First-principles data

1. Co5Ge [P-3m1, no. 164]: r2SCAN formation energy from the elements 0.0 eV per atom
2. Ta3VP4 [Pmm2, no. 25]: PBEsol formation energy from the elements -1.0 eV per atom
3. Sc2Hf7N10 [C2/m, no. 12]: r2SCAN formation energy from the elements -2.0 eV per atom
4. CsCuTiTe3 [Cmcm, no. 63]: r2SCAN+rVV10 formation energy from the elements -0.8 eV per atom